Sr4Ni3PdIn4 (Pm); DFT-PBEsol; volume: 23 Å³/atom
Pt₂ZnGe₂ (P-3m1), under 8 GPa pressure; DFT (r2SCAN); volume: 16 Å³/atom
SrO₄ (strontium superoxide) (C2/c); DFT-PBEsol; density of states within about 0.2 eV of the Fermi level: 1.061 states/eV per atom
Hf₅RhRu₄ (P4/mmm), +2% equibiaxial strain in (001); DFT (r2SCAN); lattice constant a: 3.302 Å; lattice constant c: 15.88 Å; density: 13.43 g/cm³; mean distance to the nearest neighbour: 2.815 Å; shortest distance from Rh to its first shell of neighbours: 2.824 Å; longest distance from Rh to its first shell of neighbours: 2.824 Å
C₆H₂Ga₂Cl₂O₄ (P-1), under uniaxial strain of +0.8% in the [100] direction; r2SCAN+D3(BJ); energy relative to the unstrained cell: 0.002 meV/atom; uniaxial stress, positive in tension: 0.013 GPa
Ba₅Mg (P4/mmm); r2SCAN+SOC; volume: 59 Å³/atom
NbCr3Al2C2 (P3m1), -3% biaxial strain in the (0001) plane; HISS; calculated band gap: 0.0 eV
SrO₂ (strontium peroxide) (I4/mmm), under uniaxial strain of -2% in the [100] direction; DFT (r2SCAN); energy relative to the unstrained cell: 2.572 meV/atom; uniaxial stress, positive in tension: -2.986 GPa
CdPb₄Se₅ (I4/mmm); optPBE-vdW; formation energy: -0.6 eV/atom
VNO₅ (P4/nmm); HSE06+D3; volume: 11 Å³/atom
HfTiO₄ (hafnium titanate) (P4/nmm); DFT-PBEsol; mean electron effective mass: 1.11 m_e
VB₄ (Immm); HISS; bulk modulus: 286 GPa